First-principles data

rSCAN run on Na4H3Cl (Pm-3m) (remark: doubtful: it includes the strain energy of another functional's geometry) finished: ΔH_mix relative to NaCl (Fm-3m) and NaH (Fm-3m) = 70.25 meV/atom